Task: estimate the DFT (r2SCAN) result for orthorhombic Y-Sc-Sn compound Y3ScSn2 (space group Ibam).
Answer: Bader partial charge averaged over Y sites 1.20 e, Bader partial charge averaged over Sc sites 1.06 e and Bader partial charge averaged over Sn sites -2.32 e

Task: estimate the DFT (r2SCAN) result for orthorhombic Sm-Rh-Bi compound SmRhBi (space group Pnma).
Answer: shortest Rh–Bi distance 2.73 Å and shortest Sm–Rh distance 3.07 Å